Calculations on the Ge_Ga-N_O associate in beta-Ga2O3 with PBE0 yield a trap level E_t − E_v (2+/+) of 1.44 eV and a trap level E_t − E_v (+/0) of 2.16 eV.